formula	case	method	remark	result
CH2CH adspecies on the Si-terminated (011) surface of IrSi (cell axes b < a < c)	-	RPBE//rev-vdW-DF2	the same calculation in rev-vdW-DF2 missed its lab check	formation energy referenced to gas-phase CH4 and H2 2.40 eV
O vacancy near the monoclinic-HfO2(001)/amorphous-SiO2 interface	2.6 Å into the monoclinic HfO2 from interface 2, at a site bonded to 4 Hf, Fermi level at the VBM of monoclinic HfO2, against O2 molecules	HISS	one site in one model; not checked against measurements	E^f (q = +2) -2.26 eV; E^f (q = +1) 2.16 eV; E^f (q = 0) 6.83 eV
adsorbed cyclo[CCCHCHCHCH] on the Si-terminated tetragonal WSi2(112) surface	-	optB88-vdW//rev-vdW-DF2	the same calculation in rev-vdW-DF2 missed its lab check	formation energy referenced to gas-phase CH4 and H2 6.25 eV
Cp adsorbed on Rh(111) precovered with 7.9 CO per nm²	1.01 nm² surface supercell	RPBE//rev-vdW-DF2	the same calculation in rev-vdW-DF2 missed its lab check on clean surfaces	formation energy referenced to gas-phase CH4 and H2 6.75 eV; coverage-induced change in adsorption energy from the clean surface (positive if weaker) 1.21 eV
interstitial N2 molecule in a-InGaZnO of composition In:Ga:Zn = 5:1:6	adjacent to a void, where the 0 charge state is an intact N2 molecule with one N coordinated to no cation and the other to Zn at 2.32 Å, EF at the conduction band edge, with respect to gaseous N2	HISS	a learned potential made the glass; not checked against measurements; without dispersion; one site in one model	defect formation energy E^f[X^q] for q = 0 1.44 eV
CH2_ads on ruthenium (0001)	-	r2SCAN+rVV10//rev-vdW-DF2	the same calculation in rev-vdW-DF2 missed its lab check	formation energy referenced to gas-phase CH4 and H2 0.37 eV
Zr(MeCp) adsorbed on Si-terminated ZrSi2(021) (axes c < a < b)	-	rev-vdW-DF2	this method missed its lab check	ΔEf (vs. Zr(s), CH4(g), H2(g)) 3.15 eV
Hf(N(CH3)2)2(NH3)Cp adsorbed on Hf/N-terminated HfN(100)	-	r2SCAN+rVV10//rev-vdW-DF2	the same calculation in rev-vdW-DF2 missed its lab check; the program warned about an electronic state	energy of formation from Hf(s), CH4(g), NH3(g) and H2(g) 5.35 eV
Zn(Me-amd) adsorbed on Ni(111)	Me-amd: N,N'-dimethylacetamidinate	RPBE//rev-vdW-DF2	the same calculation in rev-vdW-DF2 missed its lab check; some starts fell apart, so it may be short-lived	energy of formation from Zn(s), CH4(g), NH3(g) and H2(g) 5.09 eV
CH2CCHCHCHCHCC adsorbed on Si-terminated PtSi(011) (axes b < a < c)	-	rev-vdW-DF2	this method missed its lab check	formation energy referenced to gas-phase CH4 and H2 9.70 eV
N on O's site in amorphous In-Ga-Zn oxide (In:Ga:Zn = 5:1:3)	at an O site originally bonded to Ga at 1.88 Å, In at 2.16 Å, In at 2.18 Å, In at 2.23 Å, Fermi level at the conduction band minimum, against ½N2 and ½O2	HSE06 (relaxed in HSE06)	a learned potential made the glass; not checked against measurements, and a related check on crystals missed; one site in one model	defect formation energy E^f[X^q] for q = +1 5.56 eV; defect formation energy E^f[X^q] for q = 0 5.13 eV; defect formation energy E^f[X^q] for q = -1 4.59 eV
SiH2F* on tetragonal MoSi2(110) (Mo/Si termination)	-	r2SCAN+rVV10//rev-vdW-DF2	the same calculation in rev-vdW-DF2 missed its lab check	E_form (ref. HF(g), SiH4(g), H2(g)) -2.34 eV
CH2C(CH2)N adsorbed on Cu(111)	-	optB88-vdW//rev-vdW-DF2	the same calculation in rev-vdW-DF2 missed its lab check	E_form (ref. CH4(g), NH3(g), H2(g)) 4.62 eV
an O vacancy holding one H in amorphous In-Ga-Zn oxide (In:Ga:Zn = 4:2:3)	mean over 3 sites with 1 In + 1 Ga + 1 Zn around the site, Fermi level at the conduction band minimum, against ½O2 and ½H2	hybrid DFT (HSE06)	a learned potential made the glass; not checked against measurements	defect formation energy E^f[X^q] for q = +1 3.17 eV
cyclo[CCHCHCHCH] adsorbed on Si-terminated CoSi2(111) precovered with 16.1 Si per nm²	1.12 nm² surface supercell	RPBE//rev-vdW-DF2	the same calculation in rev-vdW-DF2 missed its lab check on clean surfaces	formation energy referenced to gas-phase CH4 and H2 7.13 eV; coverage-induced change in adsorption energy from the clean surface (positive if weaker) 0.06 eV
adsorbed cyclo-CCH(O)CH2CH2CCHCH2CH on the (111) surface of iridium	-	rev-vdW-DF2	this method missed its lab check	E_form (ref. H2O(g), CH4(g), H2(g)) 6.59 eV
oxygen interstitial in a-In2O3	at a site where it rests at charge 0 as a peroxide ion, with O bonded to In at 2.13 Å, In at 2.32 Å, and O bonded to In at 2.18 Å, In at 2.20 Å, In at 2.47 Å, Fermi level at the conduction band minimum, against ½O2	HISS	a learned potential made the glass; not checked against measurements, and a related check on crystals missed; one site in one model	defect formation energy E^f[X^q] for q = 0 1.16 eV; defect formation energy E^f[X^q] for q = -2 -1.88 eV
adsorbed CHC on Ni–Si-terminated NiSi(010) (lattice constants ordered b < a < c)	-	r2SCAN+rVV10//rev-vdW-DF2	the same calculation in rev-vdW-DF2 missed its lab check	formation energy referenced to gas-phase CH4 and H2 3.03 eV
H atom in an interstitial position near the boundary between orthorhombic Hf0.5Zr0.5O2(100) and amorphous SiO2	0.9 Å into the amorphous SiO2 from interface 1, bonded to 1 O at charge +1, bonded to 1 Si at charge -1, Fermi level at the VBM of orthorhombic Hf0.5Zr0.5O2, against H2 molecules	hybrid DFT (HSE06)	one site in one model; the H stays a proton, with its electrons on the stack's own atoms; not checked against measurements	E^f (q = 0) 1.77 eV
Cp adsorbed on Al/Ni-terminated NiAl(110) precovered with 3.7 I per nm²	1.64 nm² surface supercell	optB88-vdW//rev-vdW-DF2	the same calculation in rev-vdW-DF2 missed its lab check on clean surfaces	formation energy referenced to gas-phase CH4 and H2 5.30 eV
TaBr2 surface species on an Al3Ta(110) slab with aluminum termination	-	RPBE//rev-vdW-DF2	the same calculation in rev-vdW-DF2 missed its lab check	ΔEf (vs. Ta(s), HBr(g), H2(g)) -1.93 eV
COH adsorbed at the Al-terminated γ-TiAl(110) surface	-	r2SCAN+rVV10//rev-vdW-DF2	the same calculation in rev-vdW-DF2 missed its lab check; the slab's lower magnetic state isn't used	E_form (ref. CH4(g), H2O(g), H2(g)) 1.66 eV
atomic H adsorbed on N-terminated ε-TaN(10-11)	-	r2SCAN+rVV10//rev-vdW-DF2	the same calculation in rev-vdW-DF2 missed its lab check	formation energy with H2(g) as the reference state -1.04 eV
AlH(N(CH3)2) adsorbed on Al/Sc-terminated Al3Sc(111)	-	optB88-vdW//rev-vdW-DF2	the same calculation in rev-vdW-DF2 missed its lab check	energy of formation from Al(s), CH4(g), NH3(g) and H2(g) 0.41 eV